{"formula": "free-standing (011) slab of polar orthorhombic (Pca21) Hf0.5Zr0.5O2 with 8 cation layers", "case": "polar along c, alternating Hf/Zr cation planes, 37 Å² surface cell with 1 O per face exchanged for 2 F each, faces named after the polarization direction as cut", "xc": "r²SCAN+rVV10", "remark": "not checked against measurements; the film left that phase as it relaxed, and what it became depends on the search", "mean bond length of F bound to 1 cation (at the polarization's positive face) [Å]": 1.91, "mean Bader charge of F bound to 1 cation (at the polarization's positive face) [e]": -0.70, "mean bond distance from F to its 2 nearest-neighbor cations at the surface the polarization points toward [angstrom]": 2.18, "average Bader charge of F_2c on the P+ surface [e]": -0.80, "mean bond distance from O to its 3 nearest-neighbor cations at the surface the polarization points toward [angstrom]": 2.10, "average Bader charge of O_3c on the P+ surface [e]": -1.29}